Calculated properties

Au2AgZn (space group P4/mmm), at 16 GPa | DFT-PBEsol | volume per atom: 14.7 A^3/atom
AgH (space group P6_3/mmc) | vdW-DF3-opt1 | volume per atom: 10.1 A^3/atom